Calculated properties

r2SCAN gives CaRh3Si2 [P6/mmm] a calculated density of 6.96 g/cm^3, an atomisation energy per atom of 5.58 eV/atom and a D(E_F) of 0.32 per eV per atom.